Simulation summary

A15 V3Pb in Pm-3n | PET-OMAD-S (machine-learned potential) (remark: without LO-TO splitting) | maximum zone-center phonon frequency (no LO-TO splitting) 230 cm⁻¹
PbSi2C3 in #44, [010] axis strained uniaxially by +2.4% | PBE | cell length a 3.279 Å | unit cell dimension b 10.15 Å | unit cell dimension c 4.663 Å | density 6.405 g/cc | mean nearest-neighbour distance 1.967 Å | minimum first-shell distance around C 1.906 Å
rock-salt silver monofluoride in #225 | PBE+D3(BJ) | mean Fermi velocity ⟨v_F⟩ 2.047 10⁵ m/s
ordered LiTa0.5Nb0.5O3 in #146, under 7.5 GPa | PBE | relative change in volume ΔV/V_0 -7.794 %
SnGeSi4 in #8 | MACE-MPA-0 (machine-learned potential) | elastic Debye temperature θ_D 325.2 K
ordered PbS0.75Se0.25 in #166, ε_biax = -3% in the (0001) plane, all other strains zero | PBE | computed E_g 0.00 eV
ScZn2S3F in #187 | PET-MAD-S 1.6 (machine-learned potential) (remark: without LO-TO splitting) | maximum zone-center phonon frequency (no LO-TO splitting) 420 cm⁻¹
CaCdBr4 in P2/m | PBE+D4 | formation energy from the elements -1.70 eV atom⁻¹